One CH4 molecule in Si₂₈B₆P₄O₇₅ model of BPSG with three B and two P for every 14 Si (at the bottleneck window of one cell, a ring made up of 4 Si, 1 B, 2 P and 7 O, centered 1.94 Å from the nearest atom of the guest-free glass, shortest contact r(H···O) = 2.14 Å) was studied in r²SCAN on r²SCAN+rVV10 geometries (remark: not checked against measurements; the glass is a bond-switching model), where its percolation barrier for permeation through the glass, measured from the free gas equals 2.35 eV and its Ea for diffusion (highest transition state on the easiest route through the glass vs. the most stable site) equals 2.38 eV.
One H2 molecule in amorphous SiBCN (hydrogen content 8 at.%, cell composition Si₂₈B₂₄N₅₄C₈H₁₀) (at the diffusion bottleneck of one model cell, within a ring of 5 silicon, 2 boron and 7 nitrogen atoms, centred 1.68 Å from the nearest atom of the undistorted glass, with a closest contact of 1.81 Å between H and H) was studied in PBE0-D3(BJ) on r²SCAN+rVV10 geometries (remark: not checked against measurements; the glass is a bond-switching model; for the intact gas, which may also react with the glass), where its percolation barrier for permeation through the glass, measured from the free gas equals 0.27 eV and its Ea for diffusion (highest transition state on the easiest route through the glass vs. the most stable site) equals 0.46 eV.
One Ne atom in Si₃₀C₁₀O₅₅H₃₀ supercell representing OSG (SiCOH) with 1 terminal methyl per 3 Si was studied in r²SCAN on r²SCAN+rVV10 geometries (remark: not checked against measurements; the glass is a bond-switching model), where its median activation energy of permeability for 5 model cells (peak of the lowest-barrier path across the glass, gas-phase reference) equals 0.19 eV and its median diffusion barrier over 5 cells (highest point on the lowest-barrier path through the glass, relative to the lowest-energy site) equals 0.25 eV.
Within r²SCAN+rVV10, one Xe atom in SiO₂ glass with six Si atoms per OH group (represented by Si₃₆O₇₅H₆) (remark: not checked against measurements; the glass is a bond-switching model) is found to have a median activation energy of permeability for 5 model cells (peak of the lowest-barrier path across the glass, gas-phase reference) of 1.79 eV, a gas permeation activation barrier with zero-point vibrational energy (free gas to the highest point on the easiest path through the amorphous matrix, median for 5 cells) of 1.81 eV, a median diffusion barrier over 5 cells (highest point on the lowest-barrier path through the glass, relative to the lowest-energy site) of 2.21 eV and a diffusion activation barrier ED with zero-point vibrational energy (deepest well to the highest point on the easiest path through the amorphous matrix, median for 5 cells) of 2.21 eV.
Within r²SCAN+rVV10, one H2 molecule in TiO₂ in the amorphous state (at the bottleneck of one simulation cell, within a ring of 5 Ti and 5 O, centered 1.11 Å from the nearest atom of the unperturbed glass, shortest contact H···O 1.98 Å) (remark: not checked against measurements; a learned potential made the glass; for the intact gas, which may also react with the glass) is found to have a percolation barrier for permeation through the glass, measured from the free gas of 1.44 eV, an Ea for diffusion (highest transition state on the easiest route through the glass vs. the most stable site) of 1.27 eV and a zero-point energy correction to the permeation barrier of 0.17 eV.
One He atom in amorphous SiOCN with 11% H (modelled as Si40O40N18C10H14) (at one cell's bottleneck, in a ring of 11 Si, 2 C, 2 N and 7 O atoms, centred 2.25 Å from the nearest atom of the undisturbed glass, closest contact He to H 2.28 Å) was studied in PBE0-D3(BJ) on r²SCAN+rVV10 geometries (remark: not checked against measurements; the glass is a bond-switching model), where its percolation barrier for permeation through the glass, measured from the free gas equals 0.00 eV and its Ea for diffusion (highest transition state on the easiest route through the glass vs. the most stable site) equals 0.05 eV.
One H2 molecule in hydrogenated amorphous silicon carbide (SiC:H) with 42% H (modelled as Si40C44H60) was studied in r²SCAN+rVV10 (remark: not checked against measurements; the glass is a bond-switching model), where its median activation energy of permeability for 5 model cells (peak of the lowest-barrier path across the glass, gas-phase reference) equals 0.77 eV, its gas permeation activation barrier with zero-point vibrational energy (free gas to the highest point on the easiest path through the amorphous matrix, median for 5 cells) equals 0.89 eV, its median diffusion barrier over 5 cells (highest point on the lowest-barrier path through the glass, relative to the lowest-energy site) equals 0.87 eV and its diffusion activation barrier ED with zero-point vibrational energy (deepest well to the highest point on the easiest path through the amorphous matrix, median for 5 cells) equals 0.90 eV.
Within r²SCAN on r²SCAN+rVV10 geometries, one Ar atom in amorphous organosilicate dielectric (SiCOH) containing one -CH3 group per silicon atom (simulated as Si₂₂C₂₂O₃₃H₆₆) (bottleneck geometry for a single cell: centre to nearest atom of the empty glass 1.78 Å, shortest guest–glass separation Ar···H 2.56 Å) (remark: not checked against measurements; the glass is a bond-switching model) is found to have a percolation barrier for permeation through the glass, measured from the free gas of 0.66 eV and an Ea for diffusion (highest transition state on the easiest route through the glass vs. the most stable site) of 0.63 eV.
One HCl molecule in densified a-SiO₂ (at the bottleneck of one simulation cell, within a ring of 11 Si and 11 O, centered 1.39 Å from the nearest atom of the unperturbed glass, shortest contact H···O 2.03 Å) was studied in r²SCAN+rVV10 (remark: not checked against measurements; the glass is a bond-switching model; for the intact gas, which may also react with the glass), where its percolation barrier for permeation through the glass, measured from the free gas equals 3.11 eV, its Ea for diffusion (highest transition state on the easiest route through the glass vs. the most stable site) equals 2.87 eV and its zero-point energy correction to the permeation barrier equals 0.08 eV.
Within r²SCAN+rVV10, one Cl2 molecule in H-free amorphous silicon oxycarbide with 9 at.% C (Si₄₂C₁₀O₆₄ model) (at the bottleneck of one simulation cell, within a ring of 9 Si and 9 O, centered 2.43 Å from the nearest atom of the unperturbed glass, shortest contact Cl···O 2.63 Å) (remark: not checked against measurements; the glass is a bond-switching model; for the intact gas, which may also react with the glass) is found to have a percolation barrier for permeation through the glass, measured from the free gas of 0.65 eV, an Ea for diffusion (highest transition state on the easiest route through the glass vs. the most stable site) of 1.25 eV and a zero-point energy correction to the permeation barrier of 0.04 eV.
Within PBE0-D3(BJ) on r²SCAN+rVV10 geometries, one H2O molecule in InGaZnO₄ in the amorphous state (bottleneck geometry for a single cell: centre to nearest atom of the empty glass 1.65 Å, shortest guest–glass separation H···O 1.35 Å) (remark: not checked against measurements; a learned potential made the glass; bonds of the glass change; for the intact gas, which may also react with the glass; the gas reacts beyond the saddle) is found to have a percolation barrier for permeation through the glass, measured from the free gas of 2.73 eV and an Ea for diffusion (highest transition state on the easiest route through the glass vs. the most stable site) of 2.99 eV.
One HF molecule in hydrogenated amorphous silicon carbonitride (SiCN:H) with 21% H (modelled as Si46N32C26H28) (at one cell's bottleneck, centred 1.75 Å from the nearest atom of the undisturbed glass, closest contact F to H 1.82 Å) was studied in rev-vdW-DF2 on r²SCAN+rVV10 geometries (remark: not checked against measurements; the glass is a bond-switching model; for the intact gas, which may also react with the glass; the gas reacts beyond the saddle; one of the path's saddles is unconfirmed, so the barrier may be too low), where its percolation barrier for permeation through the glass, measured from the free gas equals 0.50 eV and its Ea for diffusion (highest transition state on the easiest route through the glass vs. the most stable site) equals 1.23 eV.